Calculated properties

compound  symmetry  case  functional  remark  result
ruthenium  P6_3/mmc  Cl-F pair (Cl off-centre on a vacant Ru site and F off-centre on a vacant Ru site), 96-atom supercell, d(Cl–F) = 4.37 Å, site separation 4.27 Å, no common host neighbours, Cl coordinated by 3 Ru, F by 3 Ru  r²SCAN  -  change in the relaxation volume on pairing 0.7 Å³; largest displacement of a host atom 0.10 Å; Bader charge of Cl -0.46 e; shortest Cl-Ru distance 2.26 Å; displacement of Cl off the lattice site 0.64 Å; Bader charge of F -0.68 e
surface reaction MoCl3(a) → MoCl2(a) + Cl(a) on the Si termination of Mo3Si(110) in the presence of 17.7 preadsorbed Si atoms per nm²  -  slab cell with a surface area of 1.35 nm²  RPBE//rev-vdW-DF2  the surface itself rearranges; the search may have missed a lower arrangement of the layer; the clean surface's value is doubtful  energy of the transition state less that on the clean surface, both relative to the gas 0.06 eV
rhodium silicide  Pnma  free-standing 0.79 nm diameter [100] nanowire, 20 atoms per unit cell, composition Rh10Si10  PBEsol on rescaled r2SCAN geometries  this method missed its lab check on elements' work functions; partly reconstructed from the ideal cut; counted from a Fermi level inside its gap  work function 4.71 eV
the aqueous cleavage of the Si-O bond of Si(OH)3-OH by water  -  1 further explicit water, in pure water, associative path  DLPNO-CCSD(T)/CBS//B3LYP-D4 plus ωB97M-V/SMD solvation  this method missed its lab check; the change with temperature is unreliable  log10 of the Eyring rate per bond in s⁻¹ (80 °C, in pure water) -5.5; log10 of the Eyring rate per bond in s⁻¹ (160 °C, in pure water) -3.6
aqueous oxidation of the Si-Si bond of Si(OH)3-SiH2CH3 (a cluster model of carbon-doped silicon) by H2O2  -  reactants plus 3 explicit H2O, etchant conc. 1 M, multistep oxidative route  PBE0-D3(BJ)/SMD//B3LYP-D4  this method missed its lab check; the change with temperature is unreliable  log10 of the Eyring rate per bond in s⁻¹ (80 °C, 1 mol/L of etchant) -2.2
MgF2(110)  -  ligand transfer F* + SiHCl(CH3)2 → H* + SiFCl(CH3)2, which hands H to a top Mg atom (originally bonded to 5 F), 1.58 nm² cell  r2SCAN+rVV10  this method missed its lab check on barriers; a lower path may exist; the barrier may be largely the molecule's release from another site; the ligand ends on another atom  overall barrier (largest rise from any state to a later one, desorption included) 1.97 eV
amorphous oxide with a metal composition of In:Ga:Zn = 1:3:6  -  O atom (bonded to 1 In, 1 Ga and 1 Zn; to 1 In, 2 Ga and 1 Zn without the defect; 2.60 Å from the defect) at an O vacancy holding two H (charge +2; as one H on metal and a hydroxyl; the missing O was bonded to 1 Ga and 3 Zn; nearest metals Ga at 1.6 Å, Zn at 2.1 Å, Zn at 2.1 Å, Zn at 2.6 Å and In at 3.4 Å)  r²SCAN  not checked against measurements; a learned potential made the glass; without the cell's charged background, about 0.2 eV higher per unit of positive charge; with the core hole its sign may differ  initial-state O 1s binding-energy shift (relative to its element's mean in the defect-free film) 0.11 eV; initial-state O 1s binding-energy shift (relative to the same atom without the defect) 0.54 eV
third intermediate in the aqueous cleavage of the Si-N bond of SiF3-N(SiH3)2 (a cluster model of silicon nitride) by acid hydrolysis with H3O⁺  -  6 further explicit waters, etchant at 1 mol/L, associative path; at this point: adduct  ωB97M-V/SMD//B3LYP-D4  -  Si-N Wiberg bond order (bond to the leaving group) 0.46; intrinsic atomic orbital charge on the central Si 1.99 e; intrinsic atomic orbital charge on the leaving N -1.11 e; Si-O Wiberg bond order (new bond) 0.71
amorphous oxide with a metal composition of In:Ga:Zn = 1:2:1  -  O atom (bonded to 1 In, 1 Ga and 2 Zn; 2.68 Å from the defect) at interstitial H (charge -1; as H on metal; nearest metals Ga at 1.6 Å, Zn at 2.6 Å, Ga at 2.8 Å, Zn at 2.9 Å and In at 3.0 Å)  LAK on r2SCAN geometries  such values missed their lab check; a learned potential made the glass; usually not the lowest form at this charge; includes a lasting rearrangement of the glass  quadrupole coupling C_Q of ¹⁷O -2.82 MHz
gas-phase reaction of RuOF4 with (CH3)3CNH2 giving RuO((CH3)3CNH)F3 and HF  -  -  transition-state theory with Eckart tunneling on PW6B95-D3(BJ)//ωB97X-D3(BJ)  the same calculation in ωB97M-V missed its lab check on rates; overstated, as the saddle lies below the reactants  log10 of the rate constant in cm³ molecule⁻¹ s⁻¹ (100 °C, high-pressure limit) -9.6; log10 of the rate constant in cm³ molecule⁻¹ s⁻¹ (200 °C, high-pressure limit) -10.2; log10 of the rate constant in cm³ molecule⁻¹ s⁻¹ (300 °C, high-pressure limit) -11.0; log10 of the rate constant in cm³ molecule⁻¹ s⁻¹ (400 °C, high-pressure limit) -11.5
gas-phase dissociation As(NH2)(OtBu)2⁻ → As(NH2)(OtBu) + OtBu⁻  -  -  ωB97M-V//ωB97X-D3(BJ)  not checked against measurements; the ion is at best metastable  dissociation energy at 0 K 1.34 eV
TiCl2(ads) → TiCl(ads) + Cl(ads) on Ti5Si3(0001) with mixed Si/Ti termination  -  -  harmonic transition-state theory on optB88-vdW//rev-vdW-DF2  the same calculation in rev-vdW-DF2 missed its lab check on barriers; the program warned about an electronic state  log10 of the forward rate constant in s⁻¹ (200 °C) 9.1; log10 of the forward rate constant in s⁻¹ (300 °C) 9.7; log10 of the forward rate constant in s⁻¹ (400 °C) 10.2; log10 of the backward rate constant in s⁻¹ (300 °C, per site at unit coverages) 6.1
unsupported (011) nanosheet comprising 8 cationic layers of orthorhombic Pca21-ZrO2  -  polar axis along c, 3 HF adsorbed on each surface per 38 Å² cell  r2SCAN+rVV10  not checked against measurements; includes the effect of the field from its faces' net charge; the bare film is only metastable  energy change from the bare film (per HF taken up, negative if favorable) -2.069 eV
intermediate in the aqueous cleavage of the Hf-N bond of HfF3-NHHf(OH)3 (a cluster model of the oxidised surface of a nitride of Hf) by HF with H3O⁺  -  3 further explicit waters, etchant at 1 mol/L, its parts already together, a path on which the metal first binds the new group; at this point: with the bond whole and a new group other than water on the metal  B3LYP-D4/C-PCM  -  Hf-N distance (bond to the leaving group) 2.315 Å; Hf-O distance (new bond) 2.252 Å; angle between the new bond and the bond to the leaving group 89 degrees
gas-phase reaction Ru(cymene) + Si(OH)3(Si(OH)3) → Ru(Si(OH)3)2(cymene)  -  second reactant: a molecular model of an oxygen vacancy, which is an Si-Si bond; surface modeled: silica; cymene: p-cymene  ωB97X-D3(BJ)  the new group bends back onto the metal, which a surface may not allow  Si-Si distance (broken bond, in the product) 2.97 Å; Si-Si Mayer bond order (broken bond, in the product) 0.15; Ru-Si distance (shorter new bond in the product) 2.23 Å; Ru-Si Mayer bond order (shorter new bond in the product) 0.94; Ru-Si distance (longer new bond in the product) 2.31 Å; Ru-Si Mayer bond order (longer new bond in the product) 0.92
tetragonal germanium dioxide  -  Ir on the Ge site, charge +1, spin 1, about D2h symmetry, nucleus: O with 3 Ge at 1.88 to 1.90 Å, 3.92 Å from the atom with the most spin, mean of 8 alike  HSE06  -  principal ¹⁷O hyperfine value (smallest in size) -0.26 MHz; principal ¹⁷O hyperfine value (middle in size) -0.32 MHz; principal ¹⁷O hyperfine value (largest in size) -2.09 MHz; core-polarization part of the isotropic ¹⁷O hyperfine coupling 0.37 MHz